ZrSe3 (P21/m), on the r2SCAN+rVV10 structure / DD-r²SCANH with spin-orbit coupling / calculated minimum direct energy gap 1.39 eV